Simulation summary

* cubic diamond (C), substitutional Mo, charge 0, spin 1, about Td symmetry, nucleus: C with 4 C at 1.50 to 1.56 Å, 2.59 Å from the atom with the most spin, mean of 12 alike: PBEsol on HSE06 geometries A_iso(¹³C) 22.8 MHz, dipolar ¹³C hyperfine coupling constant T (A∥ = a_iso + 2T) 1.64 MHz, spin density integrated over the atom's Voronoi cell 0.026 electrons